At the CCSD(T) with measured sublimation enthalpies level, the reaction NiCp(NO)(g) + 22/5 O2(g) → Ni(s) + 4 CO2(g) + CO(g) + 17/10 H2(g) + 1/2 N2(g) + 4/5 H2O(g) shows a ΔH(298 K) of reaction of -20.86 eV.